Simulation summary

Calculations on a substitutional bromine impurity at the oxygen site in GaInO4Zn (space group #160) (direction-averaged, ordered crystal model, O site in a 1 Ga/3 Zn coordination shell, defect charge q = +1, phonon-electron scattering omitted) with HSE06 (partly with r2SCAN force constants) + T-matrix and Boltzmann transport (remark: the same calculation in r2SCAN missed its lab check on dopants that give free carriers; the defect's scattering is probably a little low; the real, disordered material conducts heat much less well) yield a lattice thermal conductivity (LTC) with 1 × 10^17 defects/cm^3 at T = 300 K of 24.6 W/m-K, a lattice component of the thermal conductivity at 300 K with 1 × 10¹⁸ defects per cm³ of 24.5 W/m-K, a lattice heat conductivity for 1 × 10¹⁹ defects per cubic centimeter at 300 K of 23.3 W/m-K, a 300 K lattice thermal conductivity at a defect density of 1E20 cm-3 of 18.8 W/m-K and a lattice thermal conductivity at 300 K for a defect concentration of 1 × 10²¹ cm⁻³ of 11.6 W/m-K.
With HSE06 (partly with r2SCAN force constants) + T-matrix and Boltzmann transport, we obtain for Cd on C's site in 4H-SiC (space group P63mc) (4H polytype, hexagonal (h) C site, neutral, 2 unpaired electrons, 1e20 defects/cm³, averaged over directions) (remark: the same calculation in r2SCAN missed its lab check; leaves out scattering by the defect's spin or reorientation; from a small supercell, whose images affect the defect strongly) a lattice thermal conductivity (T = 300 K, boundary mean free path Λ_b = 20 nm) of 22.8 W/m-K, a lattice thermal conductivity (T = 300 K, boundary mean free path Λ_b = 100 nm) of 44.3 W/m-K and a lattice thermal conductivity (T = 300 K, boundary mean free path Λ_b = 1000 nm) of 67.2 W/m-K.
Calculations on a substitutional palladium impurity at the gallium site in β-Ga2O3 (octahedral Ga site, +1 charge state, free-carrier scattering neglected, defect concentration 1×10²⁰ cm⁻³, directionally averaged) with r2SCAN + T-matrix and Boltzmann transport (remark: this method missed its lab check on dopants that give free carriers; the defect's scattering is probably a little low) yield a lattice thermal conductivity (T = 300 K, boundary mean free path Λ_b = 20 nm) of 5.86 W/m-K, a lattice thermal conductivity (T = 300 K, boundary mean free path Λ_b = 100 nm) of 9.60 W/m-K and a lattice thermal conductivity (T = 300 K, boundary mean free path Λ_b = 1000 nm) of 14.6 W/m-K.